First-principles data

Crystal	Symmetry	Case	Method	Remark	Result
monoclinic Zn₅MgO₆	Cm	ε_biax = -1.2% in the (001) plane	SevenNet-0 (machine-learned potential)	-	energy relative to the unstrained structure 2.380 meV/atom; mean in-plane normal stress in the tension-positive convention -2.583 GPa
rhombohedral Cu₄PtCo	R3̄m	-	MACE-MPA-0 (machine-learned potential)	without LO-TO splitting	highest optical phonon frequency at Γ 238 cm^-1